Task: estimate the DFT (PBEsol) result for CuAuCs2Se2 (space group C2/m) (remark: without LO-TO splitting).
Answer: maximum zone-center phonon frequency (no LO-TO splitting) 314 cm⁻¹

Q: What does DFT (PBEsol) give for Ag7Au3 (space group C2/m) (remark: without LO-TO splitting)?
A: The maximum zone-center phonon frequency (no LO-TO splitting) is 171 cm⁻¹.

Task: estimate the DFT (PBEsol) result for Hf2TiNi (space group P4/mmm) (remark: without LO-TO splitting).
Answer: maximum zone-center phonon frequency (no LO-TO splitting) 237 cm⁻¹

Q: What does DFT (PBEsol) give for Ti6ZnTe2 (space group P-62m) (remark: without LO-TO splitting)?
A: The maximum zone-center phonon frequency (no LO-TO splitting) is 311 cm⁻¹.